## AlN(10-10), with one NH2 on each top Al and one H on each top N, surface N atom (bonded to Al, and to W of the adsorbate; accepting an H bond from N; level with the adsorbate-free surface's top heavy atom) beside the adsorbed product of the step N-H* + WF6 → N-WF5* + HF, coverage 1.08 per nm²
r²SCAN ΔSCF on r²SCAN+rVV10 geometries results
remark: its lab check passed, but had no case like this; the product may have lower forms
binding energy Eb of the nitrogen 1s level with respect to the vacuum level of the surface without adsorbates (calibrated to one measured line): 400.55 eV
nitrogen 1s core-electron binding energy shift (ΔCEBE) from the same level in the substrate: -0.32 eV
N 1s initial-state shift vs. the substrate line: -0.30 eV
final-state component of the N 1s CLS (referenced to the substrate line): -0.02 eV

## a-InZnO (In:Zn = 1:5), O atom (neighbours Zn at 1.94 Å (which has 4 O), Zn at 1.95 Å (4 O), Zn at 2.01 Å (4 O), Zn at 2.03 Å (4 O); 2.41 Å from the defect) at interstitial H (charge 0; as H on metal; nearest metals Zn at 1.7 Å, Zn at 1.7 Å, Zn at 2.5 Å, Zn at 2.9 Å and Zn at 3.0 Å)
LAK on r²SCAN geometries results
remark: a learned potential made the glass; the structure isn't a minimum in HSE06; this form is never the stable one in HSE06
site-projected s spin magnetisation (PAW sphere): 0.004 electrons
p contribution to the atom's net spin in its projector augmented-wave (PAW) sphere: 0.098 electrons

## Cl adatom on free-standing monolayer 2H-MoS2
rev-vdW-DF2 results
remark: such values missed their lab check
(+/0) charge transition level above the VBM: 0.20 eV
(+/0) charge transition level below the CBM: 1.53 eV
(+1/0) charge transition level relative to the vacuum level: -5.96 eV
(0/-) charge transition level above the VBM: 1.04 eV
(0/-) charge transition level below the CBM: 0.69 eV
(0/-1) charge transition level relative to the vacuum level: -5.12 eV

## aqueous species BiCl(OH)(H2O)4⁺, pentagonal pyramidal, singlet
ωB97M-V/SMD//B3LYP-D4 with 12 explicit outer waters results
summed IAO partial charge of the outer waters: 0.23 e

## reaction Ni(acac)* → Ni* + acac* on Si-terminated NiSi2(111), acac: acetylacetonate
rev-vdW-DF2 results
remark: the barrier may be far too high, as the path may not begin at the reactant's lowest pose; an earlier saddle may be higher
stretched Ni-O bond length in the TS geometry (bond breaking): 2.89 Å
abs(ν_imag) at the TS, rigid slab: 41 1/cm
q_ads(TS), net Bader charge: -1.11 e
ZPE correction to Ea,fwd: -0.01 eV

## cyclo[CCHCHCHCH] adsorbed on Al/Sc-terminated Al3Sc(111) precovered with 13.8 Al per nm², simulation cell of 1.16 nm² in the surface plane
rev-vdW-DF2 results
shortest C-Al distance (adsorbate C, surface Al): 2.01 Å
r_max(C–C), adsorbate-internal bonds: 1.44 Å
d_C–H of the adsorbed species: 1.09 Å

## wurtzite AlN with 12.5% Ga and 12.5% La on the cation sublattice, fully relaxed Al36Ga6La6N48 supercell, one special quasi-random structure
r²SCAN+rVV10 results
CN_eff(N): 3.6
mean bond distance of N to its bonded neighbours: 1.922 Å

## reaction cod* → cyclo[CH2CH2CHCHCH2CHCHCH]* + H* on Rh(111), cod: 1,5-cyclooctadiene
RPBE//rev-vdW-DF2 results
remark: not checked against measurements
surface reaction energy ΔE, each adsorbate in its own cell: -0.46 eV

## gaseous CF3CH2CF3, name: 1,1,1,3,3,3-hexafluoropropane
binary-encounter-Bethe (BEB) theory on Hartree-Fock orbitals with an ωB97M-V threshold results
remark: not checked against measurements; its ionization threshold is unsure
electron impact energy at maximum σ_ion: 122 eV

## HfBr4 adsorption complex on clean W(110), coverage 0.88 per nm², reacted: split into HfBr2 (on W) and 2 × Br (on W), 2 Br-Hf bonds opened
r²SCAN+rVV10 results
remark: this method missed its lab check; other products may be lower
E_ads for reactive adsorption from the gas phase (negative if exothermic): -3.89 eV

## Cl at an interstitial site in amorphous InGaZnO4 formed by cooling at 3 K/ps, where at charge -1 it settles as chloride, Cl forming a 2.41 Å bond to Zn and a 2.58 Å bond to In, Fermi level at the bottom of the conduction band, ½Cl2 as the reference state
HSE06 (relaxed in HSE06) results
remark: a learned potential made the glass; not checked against measurements; one site in one model
E^f (q = -1): 0.01 eV

## the gas-phase dissociative ionization e⁻ + c-C3F6O → C3F5O (SMILES FC(F)(F)[C]1OC1(F)F) + F⁺ + 2 e⁻, parent molecule: hexafluoropropylene oxide
PBE0-D3(BJ)//ωB97X-D3(BJ) results
thermochemical threshold at 0 K: 22.35 eV

## amorphous HfO2 with 6.7 OH per nm², tetrakis(dimethylamido)hafnium adsorbed on a full inhibitor layer of chlorotrimethylsilane (bound by SiMe3Cl + H* → SiC3H9* + HCl; 2.5 per nm²), less one molecule per cell,, 1.19 nm² cell
transition-state theory on optB88-vdW//r²SCAN+rVV10 results
remark: not checked against measurements; one patch of a glass that a learned potential made; with estimated vibrations
Arrhenius activation energy Ea,des for desorption of the intact molecule, T = 250 °C: 1.26 eV
log10 of the first-order rate constant for molecular desorption in s⁻¹ at 150 °C: 4.1
log10 of the first-order rate constant for molecular desorption in s⁻¹ at 250 °C: 7.0
log10 of the first-order rate constant for molecular desorption in s⁻¹ at 350 °C: 8.9

## attack of aqueous HF on Ge(SiH3)3–H (molecular model of SiGe) with Ge–H bond rupture, 3 more waters included explicitly, 1 mol dm⁻³ etchant, proceeds directly with no adduct
DLPNO-CCSD(T)/CBS//B3LYP-D4 plus ωB97M-V/SMD solvation results
remark: this method missed its lab check; the change with temperature is unreliable; ωB97M-V's barriers for Ge and SiGe are far above those from measured etch rates
log10(k_Eyring/s⁻¹) per bond at 80 °C with 1 mol/L etchant: -13.3

## single gas-phase pair of neutral Sr and Zr atoms, sign convention: + for a positive Zr end, state: lowest found
scalar-relativistic r²SCAN results
electric dipole moment at an internuclear distance of 1.3 Å: -0.04 D
electric dipole moment at an internuclear distance of 1.4 Å: -0.22 D
electric dipole moment at an internuclear distance of 1.5 Å: -0.49 D
electric dipole moment at an internuclear distance of 1.6 Å: -0.82 D
electric dipole moment at an internuclear distance of 1.8 Å: -1.52 D
electric dipole moment at an internuclear distance of 2 Å: -1.74 D

## corundum (aluminium oxide), Si dopant on an Al site next to a C dopant on an O site, net charge -1 e
DFT-r2SCAN results
Bader partial charge q on one aluminum atom lying 2.2 Å from the defect center: 2.47 e
O Bader charge (mean of 3 atoms, 2.2 Å from defect centre): -1.68 e
Bader partial charge q on one oxygen atom lying 2.3 Å from the defect center: -1.67 e
Bader partial charge q on one aluminum atom lying 2.4 Å from the defect center: 2.45 e
Bader partial charge q on one aluminum atom lying 2.6 Å from the defect center: 2.48 e
O Bader charge (mean of 2 atoms, 2.8 Å from defect centre): -1.67 e